Computed values

## otherwise H-covered Si(001)-2×1, reaction Si2H6(g) → SiH3* + SiH3* (dissociative adsorption) at neighbouring atoms of two dimers in one row (bare Si and bare Si), 2.36 nm² cell
RPBE//r2SCAN+rVV10 results
remark: r2SCAN+rVV10 missed its lab check on barriers
Ea from the adsorbed state: 0.30 eV
ETS − E(separated reactants): 0.54 eV
reverse activation energy: 2.62 eV
overall activation energy, largest rise from any state to a later one: 0.54 eV

## TiCl4 on an initially clean (111) surface of CoSi2, topmost layers Si-Co-Si, undissociated, 0.91 molecules/nm²
rev-vdW-DF2 results
remark: at best metastable, as a reacted form is lower in r2SCAN+rVV10
min. d(Ti–Co), adsorbate Ti to surface Co: 2.42 Å

## gaseous ZrCp2, name: bis(cyclopentadienyl)zirconium
binary-encounter-Bethe (BEB) theory on Hartree-Fock orbitals with an ωB97M-V threshold results
remark: not checked against measurements; Hartree-Fock's electronic state may differ from DFT's
total electron-impact ionization cross section at 8 eV: 1.18 Å²
total electron-impact ionization cross section at 10 eV: 2.70 Å²
total electron-impact ionization cross section at 12 eV: 4.80 Å²
total electron-impact ionization cross section at 15 eV: 7.59 Å²
total electron-impact ionization cross section at 20 eV: 13.0 Å²
total electron-impact ionization cross section at 30 eV: 20.7 Å²

## B2H6 on fluorinated β-phase Ga2O3(010) with terminal and bridging F densities of 2.9 and 8.7 nm⁻², undissociated, 0.73 molecules/nm²
r2SCAN+rVV10 results
remark: the surface is metastable, as it has a lower form
Q_Bader(adsorbate), net: 0.13 e
vacuum-level change caused by the adsorbate: -0.41 eV

## Al2O3 on In0.5Ga0.5As(001) (As-term.), regular As-As bond with added H (charge +1; 1.4 Å into the In0.5Ga0.5As from the interface; nearest its centre are H at 0.6 Å, As at 1.9 Å and As at 2.3 Å) in a stack
PBEsol on HSE06 geometries results
remark: atoms' shifts narrowly missed their lab check; one small model of the interface; the alloy is an ordered stand-in
initial-state As 3d XPS shift produced by the defect at a single atomic site 1.9 Å from its center: 0.15 eV
initial-state As 3d XPS shift produced by the defect at a single atomic site 2.3 Å from its center: 0.08 eV
initial-state In 3d XPS shift produced by the defect at a single atomic site 2.8 Å from its center: 0.20 eV
initial-state Al 2p XPS shift produced by the defect at a single atomic site 3.1 Å from its center: 0.38 eV
initial-state O 1s XPS shift produced by the defect at a single atomic site 3.1 Å from its center: 0.44 eV
initial-state Ga 2p XPS shift produced by the defect at a single atomic site 3.1 Å from its center: 0.05 eV

## amorphous Al2O3 film surface with an areal OH density of 7.2/nm², reaction OH* + MeSH → SMe* + H2O (MeSH = methanethiol), cell footprint 1.11 nm²
ωB97M-V//r2SCAN+rVV10 results
remark: not checked against measurements; one patch of a glass that a learned potential made; the product isn't quite the equation's; the slab has a lower form
ΔE_rxn (separated reactants → separated products): 0.14 eV

## the reaction SiI3OC(CH3)(CHC(CH3)(O))* → SiI2OC(CH3)(CHC(CH3)(O))* + I* on Co/Si-terminated CoSi(100)
harmonic transition-state theory on r2SCAN+rVV10//rev-vdW-DF2 results
remark: the same calculation in rev-vdW-DF2 missed its lab check on barriers; an adsorbate has partly split; the slab's lower magnetic state isn't used
log10 of the reverse reaction rate per site in s⁻¹ at unit coverages and 300 °C: -5.6

## amorphous In-Ga-Zn oxide (In:Ga:Zn = 4:1:1), Zn atom (neighbours O at 1.88, 1.90 and 2.05 Å; nearest metal In at 2.90 Å; 1.92 Å from the defect) at an O vacancy holding one H (charge 0; as H on metal; the missing O was bonded to 2 In, 1 Ga and 1 Zn; nearest metals Zn at 1.9 Å, In at 1.9 Å, Zn at 2.7 Å, In at 2.7 Å and In at 3.5 Å)
DFT-r2SCAN results
remark: a learned potential made the glass; it may ionize in a larger cell; this form is never the stable one in HSE06
site-projected s spin magnetisation (PAW sphere): 0.046 electrons
np↑ − np↓ within the atomic PAW sphere: 0.050 electrons
d contribution to the atomic spin moment inside the PAW sphere: 0.008 electrons

## *CH3Cl → *CH3 + *Cl over W(110)
RPBE//rev-vdW-DF2 results
remark: not checked against measurements
reaction energy relative to isolated adsorbed species, without coadsorbate interactions: -2.06 eV

## bare Au(111) substrate, ordered monolayer of the phosphonic acid C12H27O3P (R-PO(OH)2 → RPO3* + H2, R = dodecyl), 3.43 × 10¹⁴ molecules/cm², 1 per cell
rev-vdW-DF2 results
remark: this kind of calculation missed its lab check; without the herringbone reconstruction
height of the monolayer's topmost atom above that of the uncoated surface, excluding hydrogen atoms: 13.1 Å

## tantalum-doped 2H-MoSe2 (P63/mmc) at a doping level of 5.0×10²⁰ atoms/cm³ (3.12% Mo-site substitution), neutral dopants periodically arranged in the layered bulk, cell fixed to the undoped r2SCAN+rVV10 one, spin-orbit interaction omitted
TASK on r2SCAN+rVV10 geometries results
remark: not checked against measurements
computed energy gap of the pure host crystal: 1.223 eV

## CO* → C* + O* on Mo(110)
RPBE//rev-vdW-DF2 results
remark: not checked against measurements
reaction energy relative to isolated adsorbed species, without coadsorbate interactions: -1.40 eV